Calculated properties

crystal & symmetry & functional & calculated direct gap Eg^dir [eV] \\
\hline
CuInSi2As4 & I-4 & HSE06 & 1.45 \\